compound  method  remark  standard deviation over sites of the Fermi level, counted upwards from the conduction band minimum, at which the ion takes two electrons and parts into a neutral O vacancy and a distant ion (charge +1) [eV]
Cl on O's site in amorphous Ga-Zn oxide (Ga:Zn = 5:1)  HSE06 (relaxed in HSE06)  a learned potential made the glass; not checked against measurements  0.34
substitutional F at the O site in a-InGaZnO with In:Ga:Zn = 5:1:3  r2SCAN  a learned potential made the glass; not checked against measurements; the sites that gave a value needn't be typical; some of the neutral vacancies are shallow in r2SCAN, and may ionise in a larger cell  0.26
fluorine substituting for oxygen in amorphous indium gallium oxide with In:Ga = 1:1  HISS  a learned potential made the glass; not checked against measurements; the sites that gave a value needn't be typical  0.26
F on O's site in amorphous Ga-Zn oxide (Ga:Zn = 1:5)  HISS  a learned potential made the glass; not checked against measurements  0.21